PBEsol on HSE06 geometries run on monoclinic ZrO2 (P2_1/c), Rh_Zr, charge +1, spin 1, about C1 symmetry, nucleus: Zr with 7 O at 2.03 to 2.32 Å, 3.45 Å from the atom with the most spin (remark: not checked against measurements) finished: quadrupole coupling eQVzz/h of ⁹¹Zr = -19.7 MHz